PW91 predicts that rhombohedral BaHfN2 (space group R3m) (biaxial ε_∥ = +2.4%, (0001) plane) has an energy relative to the unstrained cell of 11.76 meV/atom and a mean in-plane stress, positive in tension of 3.971 GPa.

PBE predicts that rhombohedral ScGa2AlO6 (space group R3) (sheared by +1.2% between the [11-20] and [1-100] axes) has an energy relative to the unstrained cell of 0.433 meV/atom and a shear stress of 1.134 GPa.